Computed values

Fe3SnAl2 (P4/mmm), on the lattice of Fe3GaAl2
functional: GGA-PBEsol
density of states within about 0.2 eV of the Fermi energy: 0.856 states/eV per atom
spin polarisation near the Fermi level: -47.52 %
largest atomic spin magnetic moment: 0.648 μB

Co4GaAlSn2 (#47)
functional: DFT-LDA
density of states within about 0.2 eV of the Fermi energy: 0.676 states/eV per atom
spin polarisation near the Fermi level: -11.75 %
largest atomic spin magnetic moment: 0.494 μB

TiZrTaSe6 (#156)
functional: HSE
density of states within about 0.2 eV of the Fermi energy: 0.290 states/eV per atom

WMo5 (#12)
functional: HISS
remark: doubtful: the average over energy may be far from the value at the Fermi level itself, and can even change the other way
density of states within about 0.2 eV of the Fermi energy: 0.383 states/eV per atom

Ti3MoGa2 (P4/mmm)
functional: mBEEF
density of states within about 0.2 eV of the Fermi energy: 0.565 states/eV per atom

LaHfP2 (R-3m), on the lattice of SrHfP2
functional: MS2
density of states within about 0.2 eV of the Fermi energy: 0.371 states/eV per atom
average Fermi velocity: 6.601 10⁵ m/s

TiAg2Sb (P4/mmm), on the lattice of TiCu2Sb
functional: DFT-LDA
density of states within about 0.2 eV of the Fermi energy: 0.458 states/eV per atom
average Fermi velocity: 4.445 10⁵ m/s

BaZnGe (P63/mmc)
functional: DFT-LDA
density of states within about 0.2 eV of the Fermi energy: 0.289 states/eV per atom

YZnP (#187)
functional: GGA-PBEsol
density of states within about 0.2 eV of the Fermi energy: 0.133 states/eV per atom
G_VRH: 56.81 GPa
Hill Young's modulus E_H: 142.8 GPa
single-crystal elastic constant C11: 172.3 GPa
single-crystal elastic constant C12: 78.04 GPa
single-crystal elastic constant C13: 63.80 GPa

Mg2Ni4AsP3 (#38)
functional: HSE
density of states within about 0.2 eV of the Fermi energy: 0.293 states/eV per atom

SnSi3 (#160), fixed GeSi3 cell
functional: r²SCAN
density of states within about 0.2 eV of the Fermi energy: 0.040 states/eV per atom

MgYIr2Ga2 (#164)
functional: r2SCAN+D3(BJ)-ATM+SOC
density of states within about 0.2 eV of the Fermi energy: 0.233 states/eV per atom

NiAu2In (#123), fixed PdAu2In cell
functional: MS0
density of states within about 0.2 eV of the Fermi energy: 0.457 states/eV per atom
average Fermi velocity: 6.103 10⁵ m/s
spin polarisation near the Fermi level: -5.45 %
largest atomic spin magnetic moment: 0.423 μB

Sn2S2SeTe (#156)
functional: vdW-DF3-opt1
density of states within about 0.2 eV of the Fermi energy: 0.289 states/eV per atom

Li2MgGa (#225)
functional: HSE
density of states within about 0.2 eV of the Fermi energy: 0.258 states/eV per atom
average Fermi velocity: 11.14 10⁵ m/s
G_VRH: 24.38 GPa
Hill Young's modulus E_H: 59.11 GPa
single-crystal elastic constant C11: 45.60 GPa
single-crystal elastic constant C12: 28.55 GPa

RhCu5 (#123)
functional: HSEsol
density of states within about 0.2 eV of the Fermi energy: 0.393 states/eV per atom